DFT results

formula  method  remark  result
dissociation of adsorbed CH$_{3}$N(CH$_{2}$)CH$_{2}$CH$_{2}$N(CH$_{3}$)CH$_{3}$ into adsorbed CH$_{3}$N(CH)CH$_{2}$CH$_{2}$N(CH$_{3}$)CH$_{3}$ and H on the Al/Co-terminated CoAl(110) surface  harmonic transition-state theory on rev-vdW-DF2  this method missed its lab check on barriers  log10 of the forward rate constant in s⁻¹ at 200 °C 11.5; log10 of the forward rate constant in s⁻¹ at 300 °C 11.8; log10 of the forward rate constant in s⁻¹ at 400 °C 12.0; log10 of the reverse rate constant in s⁻¹ at 300 °C, per site at unit coverages 6.1
bond scission of adsorbed CH$_{3}$NHCCH$_{2}$ that gives CH$_{2}$CNHCH$_{2}$* and H* on cobalt (0001)  harmonic transition-state theory on RPBE//rev-vdW-DF2  -  log10 of the forward rate constant in s⁻¹ at 200 °C 2.6; log10 of the forward rate constant in s⁻¹ at 300 °C 4.4; log10 of the forward rate constant in s⁻¹ at 400 °C 5.7; log10 of the reverse rate constant in s⁻¹ at 300 °C, per site at unit coverages 6.1
the reaction Ti(CH3CH(CH2)CH3)Cl3* + H* → TiCl3* + CH3CH(CH3)CH3* on Al-terminated Al3Ti(110)  harmonic transition-state theory on rev-vdW-DF2  this method missed its lab check on barriers  log10 of the forward reaction rate per site in s⁻¹ at unit coverages and 200 °C 4.9; log10 of the forward reaction rate per site in s⁻¹ at unit coverages and 300 °C 6.4; log10 of the forward reaction rate per site in s⁻¹ at unit coverages and 400 °C 7.5; log10 of the reverse rate constant in s⁻¹ at 300 °C, per site at unit coverages 2.6
reaction Al(N(CH3)2)3* + TiCpCl3* → Al(N(CH3)2)3Cl* + TiCpCl2* on Al-terminated γ-TiAl(110)  harmonic transition-state theory on rev-vdW-DF2  this method missed its lab check on barriers; close to its periodic image, so may depend on the cell's size  log10 of the forward reaction rate per site in s⁻¹ at unit coverages and 200 °C 4.9; log10 of the forward reaction rate per site in s⁻¹ at unit coverages and 300 °C 6.0; log10 of the forward reaction rate per site in s⁻¹ at unit coverages and 400 °C 6.8; log10 of the reverse rate constant in s⁻¹ at 300 °C, per site at unit coverages 0.1